formula; symmetry; case; theory; result
Fe6PtAu; P4/mmm, tetragonal; neutral antisite Au on the Fe sublattice (next to 8 Fe and 4 Pt), 32-atom supercell; r2SCAN+rVV10; "DOS near EF (about ±0.4 eV) 0.730 states/eV per atom; near-EF spin polarization -65.72 %; total magnetization of the cell 67.81 μB; max. atomic spin moment ms 2.989 μB"
Pd7Ga3; C2/m; In substituting for Pd (site 4 of 4), 14.3% In; optB86b-vdW; DOS near EF (about ±0.4 eV) 0.370 states/eV per atom
CoNi3Si8; C2/m, monoclinic; Zn-on-Ni substitution (site 2 of 2), 1/9 substitution; DFT (LDA); DOS near EF (about ±0.4 eV) 0.256 states/eV per atom
ScHf2C3; P-3m1, trigonal; neutral Sc vacancy, 24-atom supercell; DFT-PBEsol; DOS near EF (about ±0.4 eV) 0.403 states/eV per atom
CrFeB4; P-6m2, hexagonal; Mn-on-Fe substitution, 1/4 substitution; RPBE; "DOS near EF (about ±0.4 eV) 0.459 states/eV per atom; near-EF spin polarization -0.20 %; total magnetization of the cell 0.179 μB; max. atomic spin moment ms 0.049 μB"
SrInCdSb2; P3m1, trigonal; -; DFT (r2SCAN); DOS near EF (about ±0.4 eV) 0.267 states/eV per atom
NbMoN2; P-6m2, hexagonal; neutral N vacancy, 48-atom supercell; r2SCAN+D3(BJ); DOS near EF (about ±0.4 eV) 0.412 states/eV per atom
HfNbC2; P4/mmm; Ti substituting for Hf, 1 in 8; DFT-PBEsol; DOS near EF (about ±0.4 eV) 0.281 states/eV per atom
Zr2InC MAX phase; P6_3/mmc, hexagonal; -; RPBE; DOS near EF (about ±0.4 eV) 0.328 states/eV per atom
Ta3Ti2C5; C2/m; -; DFT-PBE; DOS near EF (about ±0.4 eV) 0.298 states/eV per atom
tantalum mononitride; P6_3/mmc, hexagonal; -; DFT (LDA); DOS near EF (about ±0.4 eV) 0.249 states/eV per atom
ZrTa6C7; R-3m; Mo substituting for Ta (site 1 of 3), 5.56% Mo; DFT-PBEsol; DOS near EF (about ±0.4 eV) 0.307 states/eV per atom